First-principles data

crystal & space group & system & method & remark & result \\
\hline
tetragonal Ag2As2Si & I-42d, #122 & (110) facet, slab thickness = 12.0 Å & sX-LDA & - & electron affinity 4.1 eV \\
triclinic H4MgNa2O10Se2 & P-1, #2 & cadmium incorporated on the sodium sublattice (Cd_{Na}), 1 in every 4 substituted & hybrid DFT (HSE06) & doubtful: the cell isn't fully relaxed & theoretical widest gap near the Fermi level 2.124 eV; theoretical gap between filled and empty levels 2.124 eV; net spin moment of the cell 1 μB; largest spin moment on one atom 0.440 μB \\